Computed values

K$_{4}$LaTb$_{3}$Se$_{8}$ (space group R$\bar{3}$m) / r2SCAN+rVV10 / energy separation between the two highest valence bands: 0.00 eV